Computed values

When the recoil ejection of I from the surface of Si(100)-(2×1), with one H on each dimer atom, then modified (H replaced by I: 5.1 per nm²) (kick along the outward normal to the I atom, which has 1 I-Si bond to the surface and is outermost, 1.18 nm² cell at 0 K, one trajectory after a recoil of 4.136 eV) is calculated with r2SCAN molecular dynamics, the atomic-sphere magnetic moment of the I at t = 22.79 fs is 0.00 Bohr magnetons, the atomic-sphere magnetic moment of the I at t = 44.79 fs is 0.00 Bohr magnetons, the atomic-sphere magnetic moment of the I at t = 73.39 fs is 0.00 Bohr magnetons, the atomic-sphere magnetic moment of the I at t = 112.99 fs is 0.00 Bohr magnetons and the atomic-sphere magnetic moment of the I at t = 165.79 fs is 0.42 Bohr magnetons.